Calculated properties

## Al2 Sc3 Zn1 [P4/mmm, #123]
r²SCAN results
lattice parameter a: 3.313 Å
unit-cell parameter c: 10.38 Å
density: 3.708 g/cc
⟨d_NN⟩: 2.899 Å

## Cu1 F6 Sn1 [P-1, #2], uniaxial strain ε = -4.5% along [010]
PBEsol+D3(BJ) results
highest spin moment of any atom: 0.754 Bohr magnetons